| Formula | Space group | Method | Remark | Si5GeSn4–Si5CSn4 mixing energy (Cm endmembers as reference) [meV atom⁻¹] |
|---|---|---|---|---|
| triclinic CGeSi10Sn8 | P1 | DFT-HSE06 | doubtful: it includes the strain energy of another functional's geometry | 12.35 |